| Formula | System | Method | Remark | G_rel of the reactant complex (RC) at 25 °C, with the infinitely separated reactants set to zero [kJ/mol] | Free energy barrier measured from the isolated reactants at 25 °C for forming Ge–O and breaking Ge–H with 4 H transfers [kJ/mol] | G(product complex) − G(separated reactants) at 25 °C [kJ/mol] |
|---|---|---|---|---|---|---|
| aqueous etch step in which water breaks the Ge-H bond of SiGe (modeled as the cluster GeH(SiH3)2-H) | 3 further explicit waters, in pure water, direct path with no adduct | PBE0-D3(BJ)/SMD//B3LYP-D4 | this method missed its lab check | 21.1 | 177.1 | 31.6 |